{"formula": "hafnon (HfSiO4)", "case": "Re substituting for Hf", "xc": "HSE06", "maximum stable charge state [e]": 3}
{"formula": "rhombohedral Bi2Se3", "case": "Zn substituting for Bi", "xc": "r2SCAN+rVV10 with HSE06 band edges", "remark": "this method missed its lab check", "maximum stable charge state [e]": 0.00, "lowest stable charge state [e]": -1}
{"formula": "tetragonal MgZnSe2", "sg": "#115", "case": "Ni in an interstitial position, chemically ordered alloy", "xc": "DD-RSH-CAM", "remark": "a lower state may be missing; a further charge may be stable; this method missed its lab check", "maximum stable charge state [e]": 2, "lowest stable charge state [e]": 0.00}
{"formula": "wurtzite CdS", "sg": "#186", "case": "Ba substituting for Cd", "xc": "DD-RSH-CAM", "remark": "a further charge may be stable", "maximum stable charge state [e]": 1, "lowest stable charge state [e]": 0.00}
{"formula": "rhombohedral YOF", "sg": "R-3m", "case": "Fe on Y's site", "xc": "r2SCAN with HSE06 band edges", "remark": "the carriers may be the host's own; a charge may not be stable; this method missed its lab check", "maximum stable charge state [e]": 3}
{"formula": "Pb2ZrTiO6", "sg": "R3m", "case": "interstitial Fe", "xc": "HSE06", "remark": "a lower state may be missing; a further charge may be stable; a charge may not be stable; this method missed its lab check", "maximum stable charge state [e]": 5}
{"formula": "cubic Zn4SeS3", "sg": "#215", "case": "Si substituting for Zn, chemically ordered alloy", "xc": "DD-RSH-CAM", "maximum stable charge state [e]": 2}
{"formula": "rhombohedral Bi2Te3", "sg": "R-3m", "case": "interstitial Zn", "xc": "r2SCAN+rVV10 with HSE06 band edges", "remark": "a further charge may be stable; a lower state may be missing; this method missed its lab check", "maximum stable charge state [e]": 2, "lowest stable charge state [e]": 0.00}